According to r2SCAN+rVV10, a free-standing (011) film of 8 cation layers cut from monoclinic (P21/c) Hf0.5Zr0.5O2 (Hf and Zr in alternate planes, bare) (remark: not checked against measurements; the k-mesh can miss a band edge) has an average ionization potential of the two surfaces of 6.29 eV, an electron affinity referenced to the mean vacuum level of the two surfaces of 2.09 eV and a theoretical energy band gap (counting any surface states) of 4.20 eV.